[PBEsol] Be4Se3S (P-43m) (remark: doubtful: it includes the strain energy of another functional's geometry): enthalpy of mixing ΔH_mix from the F-43m end members BeSe and BeS = 10.55 meV/atom